## Al2InNP2 (P3m1, trigonal)
r²SCAN results
density: 3.666 g/cm^3
average nearest-neighbor distance: 2.214 Å
lattice constant a: 3.706 Å
lattice parameter c: 18.64 Å
mean distance between the phosphorus site and the 4 closest atoms: 2.376 Å

## LaB2C (R-3m)
GGA-PBEsol results
density: 5.695 g/cm^3
average nearest-neighbor distance: 1.774 Å
lattice constant a: 6.662 Å
lattice parameter c: 11.78 Å
mean distance between the La site and its first-shell neighbors: 2.838 Å

## Hf2PtS4Se2 (Cm)
rev-vdW-DF2 results
density: 7.166 g/cm^3
average nearest-neighbor distance: 2.503 Å
lattice constant a: 18.11 Å
b-axis length: 3.647 Å
lattice parameter c: 5.883 Å
interaxial angle β in the conventional cell: 91.05 degrees

## C2HfN2TaZr2 (C2/m, monoclinic)
r²SCAN results
density: 10.29 g/cm^3
average nearest-neighbor distance: 2.257 Å
lattice constant a: 10.73 Å
b-axis length: 3.233 Å
lattice parameter c: 11.21 Å
interaxial angle β in the conventional cell: 100.0 degrees

## As2Cu4Sc (P4_2/mnm, tetragonal)
r²SCAN results
density: 7.328 g/cm^3
average nearest-neighbor distance: 2.450 Å
lattice constant a: 7.270 Å
lattice parameter c: 3.850 Å
mean distance between the arsenic site and the 6 closest atoms: 2.432 Å

## Ag4ScTi (P4/mmm, tetragonal)
GGA-PBEsol results
density: 8.452 g/cm^3
average nearest-neighbor distance: 2.825 Å
lattice constant a: 3.438 Å
lattice parameter c: 8.715 Å
mean distance between the Ag site and its first-shell neighbors: 2.945 Å

## NbO4Si (I-4m2, tetragonal)
r²SCAN results
density: 4.698 g/cm^3
average nearest-neighbor distance: 1.815 Å
lattice constant a: 3.661 Å
lattice parameter c: 9.755 Å
mean distance between the silicon site and the 6 closest atoms: 1.816 Å

## CaGa8Y3 (R3m, rhombohedral)
r²SCAN results
density: 6.116 g/cm^3
average nearest-neighbor distance: 2.888 Å
lattice constant a: 5.507 Å
lattice parameter c: 26.81 Å
mean distance between the gallium site and the 6 closest atoms: 2.748 Å

## Ni3Ti (Pmmn, orthorhombic)
r²SCAN results
density: 8.112 g/cm^3
average nearest-neighbor distance: 2.490 Å
lattice constant a: 4.067 Å
b-axis length: 5.052 Å
lattice parameter c: 4.463 Å
mean distance between the titanium site and the 12 closest atoms: 2.542 Å

## P4Ti (Cmmm, orthorhombic)
r²SCAN+D3(BJ) results
density: 3.586 g/cm^3
average nearest-neighbor distance: 2.269 Å
lattice constant a: 5.029 Å
b-axis length: 10.14 Å
lattice parameter c: 3.120 Å
mean distance between the phosphorus site and the 2 closest atoms: 2.203 Å

## F6MoRb2 (P-3m1, trigonal)
r²SCAN results
density: 4.271 g/cm^3
average nearest-neighbor distance: 2.176 Å
lattice constant a: 6.009 Å
lattice parameter c: 4.735 Å
mean distance between the rubidium site and the 12 closest atoms: 3.006 Å

## CaCuLaS3 (Cmcm, orthorhombic)
r²SCAN results
density: 4.158 g/cm^3
average nearest-neighbor distance: 2.518 Å
lattice constant a: 3.954 Å
b-axis length: 12.51 Å
lattice parameter c: 10.93 Å
mean distance between the lanthanum site and the 6 closest atoms: 2.877 Å

## Bi3In3ZrTe8 (R-3m)
r²SCAN results
density: 6.614 g/cm^3
average nearest-neighbor distance: 3.090 Å
lattice constant a: 8.895 Å
lattice parameter c: 22.90 Å
mean distance between the bismuth site and the 6 closest atoms: 3.162 Å

## Fe2NiPd (P4/mmm)
GGA-PBEsol results
density: 9.566 g/cm^3
average nearest-neighbor distance: 2.556 Å
lattice constant a: 3.615 Å
lattice parameter c: 3.677 Å
mean distance between the palladium site and the 12 closest atoms: 2.571 Å

## CoInS2 (R-3m, rhombohedral)
GGA-PBEsol results
density: 5.428 g/cm^3
average nearest-neighbor distance: 2.336 Å
lattice constant a: 3.320 Å
lattice parameter c: 22.87 Å
mean distance between the indium site and the 2 closest atoms: 2.706 Å

## AlBaCa2 (Cmcm, orthorhombic)
r²SCAN results
density: 2.524 g/cm^3
average nearest-neighbor distance: 3.317 Å
lattice constant a: 5.355 Å
b-axis length: 13.18 Å
lattice parameter c: 9.118 Å
mean distance between the aluminum site and the 6 closest atoms: 3.277 Å